intermetallic Mn2Au4Cu3 (C2/m) by PET-OMat-S (machine-learned potential) (remark: without LO-TO splitting) => top zone-centre optical mode 204 1/cm
tin titanium lead oxide Sn2TiPbO6 (P4mm) by MACE-MPA-0 (machine-learned potential) (remark: doubtful: it relaxed to a cell whose proportions differ from the given one's by over 8%) => cell volume per atom 14.7 Å3/atom
KHSe (P21/m) by BEEF-vdW (remark: doubtful: it relaxed to a cell whose proportions differ from the given one's by over 8%) => formation energy per atom -0.71 eV/atom; vs lab value: KHSe (R-3m): formation enthalpy = -35.9 kcal/mol (298 K)
intermetallic Ti5Ni3 (P4/mmm), under biaxial strain of +2.4% in the (001) plane, other dimensions fixed by r2SCAN => average nearest-neighbor distance ⟨dNN⟩ 2.637 Å, shortest Ti–neighbor distance in the first coordination shell 2.580 Å, longest Ti–neighbour distance in the first coordination sphere 3.383 Å
La6Al2NO (Fm-3m), biaxially strained by -2% in the (110) plane by MACE-MPA-0 (machine-learned potential) => strain-induced change in total energy 7.907 meV per atom, avg. in-plane stress (+ = tension) -2.515 GPa
intermetallic AgCuIn2Bi4 (P3m1) by PET-OMat-S (machine-learned potential) => cell volume per atom 28.5 Å3/atom
ordered GaAs0.4Sb0.6 (I-4m2), +2.4% strain applied along the [110] axis by HSE06 => theoretical bandgap 0.64 eV
SrCu2O4 (I41/a) by LAK (remark: doubtful: it includes the strain energy of another functional's geometry) => formation energy per atom -1.59 eV/atom